Simulation summary

We ran DSH on Hg3SbI3 (Pm) and found that its calculated energy gap is 1.22 eV.

When BaMgZnGa₂ (I4̄m2, no. 119) (under uniaxial strain of +2% in the [110] direction, other dimensions fixed) is calculated with PBEsol+D3(BJ), the calculated energy gap is 0.00 eV.

We ran DFT-LDA on WS₃ (tungsten trisulfide) (Imma, no. 74) and found that its calculated energy gap is 0.00 eV.

We ran HSE on Y₄AsBiSb₂ (Cmmm, no. 65) (biaxial ε∥ = -1.2%, (001) plane) and found that its calculated energy gap is 0.00 eV.

When CdTi (P6̄m2, no. 187) is calculated with HSE, the calculated energy gap is 0.00 eV.

We ran HISS on ordered W₀.₂₅Mo₀.₇₅S₂ (P6̄m2, no. 187) and found that its calculated energy gap is 1.41 eV.

We ran r2SCAN+rVV10 on GeIn4STe6 (P-3m1) (on the lattice of GeAs4STe6) and found that its calculated energy gap is 0.00 eV.

When Zr₃In (P6₃/mmc, no. 194) (at the lattice parameters of Ti₃In) is calculated with rSCAN, the calculated energy gap is 0.00 eV.

We ran WC on PbCd₄Te₅ (Imm2, no. 44) and found that its calculated energy gap is 1.16 eV.

We ran DD-RSH-CAM on Ba₄SiGeS₄Se₄ (Pm, no. 6) (-1.5% [010] uniaxial strain) and found that its calculated energy gap is 3.87 eV.

When Sr₂GeO₄ (strontium orthogermanate) (Ama2, no. 40) is calculated with r²SCAN, the calculated energy gap is 3.97 eV.

We ran HSE on cubic Laves phase HfNi₂ and found that its calculated energy gap is 0.00 eV.